Simulation summary

| formula | system | theory | remark | increase in IIR per cell, reported as one line of the same peak amplitude [km/mol] |
|---|---|---|---|---|
| otherwise H-covered Si(001)-2×1 | gain peak (mostly the symmetric Si-H stretch of SiH2 bonded to Cl and Si) in the infrared difference spectrum (after less before, reacting groups only, field normal to the surface, 20 cm-1 line width) of the step SiH2Cl2(g) → SiH2Cl* + Cl* (at the two atoms of one dimer (bare Si and bare Si)), 2.4 nm² cell | r2SCAN+rVV10 | not checked against measurements; the product may have lower forms | 5.7 |
| SiO₂(101) (α-cristobalite, 4.9 single silanols/nm²) | gain peak (mostly the bend of OH bonded to Mg and Si) in the infrared difference spectrum (after less before, reacting groups only, field normal to the surface, 20 cm-1 line width) of the step Mg-O-H* + Hf(NMe2)4 → Mg-O-Hf(NMe2)3* + HNMe2 (earlier: MgCp2 binds at O-H and loses Cp as CpH, then H2O replaces the grafted group's Cp with OH, releasing CpH), 1.6 nm² cell | r2SCAN+rVV10 | not checked against measurements; other bonds also changed, which the equation doesn't show; the product may have lower forms | 92 |
| bare molybdenum (110) substrate | gain peak (mostly the symmetric C-H stretch of CH3 bonded to C) in the infrared difference spectrum (after less before, reacting groups only, field normal to the surface, 20 cm-1 line width) of the step Pt(MeCp)Me3 → Pt(MeCp)Me2* + Me*, 1.1 nm² cell | r2SCAN+rVV10 | not checked against measurements; other bonds also changed, which the equation doesn't show; the product may have lower forms | 20 |